BaCaZr2O6 (P4/mmm) was studied in LAK, where its computed band gap equals 3.90 eV.

LaScAl₂O₆ (P4/nbm) was studied in MACE-MPA-0 (machine-learned potential), where its lowest optical phonon at the zone centre (negative if imaginary) equals -251.8 cm⁻¹.

Within PBE+D3, AlB₂N₂P (Cm) (+1% isotropic strain within the (001) plane) is found to have a computed band gap of 0.36 eV.

Experiment gives Mg0.5Zn0.5O (alloy) a band gap of 4.5 eV (film, metastable solid solution). MgZnO₂ (Pmn2₁) was studied in PBE0@PBE, where its computed band gap equals 4.17 eV.

Ba₃ZrTi₂O₉ (Cmm2) (+1.6% isotropic strain within the (100) plane) was studied in DFT (PBEsol), where its computed smallest direct gap equals 2.345 eV.

Within DFT (PBEsol), rock-salt cesium fluoride (Fm3̄m) (+3% isotropic strain within the (001) plane) is found to have a computed smallest direct gap of 5.428 eV.

Sn2GeSiN4 (Pmc21) was studied in PET-OMAD-S (machine-learned potential) (remark: without LO-TO splitting), where its highest zone-center phonon equals 894 cm⁻¹.

When Hg2Cl2 (I4/mmm) is measured, the formation enthalpy is -63.32 kcal/mol, or -0.6865 eV/atom (298.15 K). Within rev-vdW-DF2, HgCl (Pm-3m) is found to have a formation energy of -0.23 eV per atom.